Computed values

We ran r2SCAN+rVV10 on a single Ru adatom on Co(0001) with Pt in a quarter of its top layer (remark: not checked against measurements; the added element's arrangement is assumed) and found that its adatom migration barrier for hopping in the most favourable direction is 0.552 eV. When a lone ruthenium adatom on a pseudomorphic Ag monolayer film on Mo(110) is calculated with RPBE (remark: not checked against measurements; the clean slab's structure differs between functionals; the added element's arrangement is assumed), the adatom migration barrier for hopping in the most favourable direction is 0.244 eV and the Ea for exchange with a surface atom is 0.453 eV. We ran RPBE on an isolated Mo atom on Ru(0001) precovered with 1/4 monolayer of O (remark: not checked against measurements; a lower site may have been missed; the adatom is metastable, as it's lower once it enters or rearranges the surface; it may sink or react before it hops; the added element's arrangement is assumed) and found that its adatom migration barrier for hopping in the most favourable direction is 1.326 eV. When Cu/Ag(111) (single adatom) is calculated with DFT-PBEsol (remark: the same calculation in r2SCAN+rVV10 missed its lab check on barriers), the adatom migration barrier for hopping in the most favourable direction is 0.088 eV. When Ag/Al(111) (single adatom) is calculated with r2SCAN+rVV10 (remark: this method missed its lab check on barriers), the adatom migration barrier for hopping in the most favourable direction is 0.076 eV. We ran RPBE on a single Cu adatom on Ta(110) with Mg in a quarter of its top layer (remark: not checked against measurements; the added element's arrangement is assumed) and found that its adatom migration barrier for hopping in the most favourable direction is 0.681 eV. We ran RPBE on Co/Ir(100) (single adatom) (remark: the same calculation in r2SCAN+rVV10 missed its lab check on barriers) and found that its adatom migration barrier for hopping in the most favourable direction is 0.839 eV and its Ea for exchange with a surface atom is 1.155 eV. We ran r2SCAN+rVV10 on Ag/Pt(111) (single adatom) (remark: this method missed its lab check on barriers; the program warned about an electronic state) and found that its adatom migration barrier for hopping in the most favourable direction is 0.126 eV.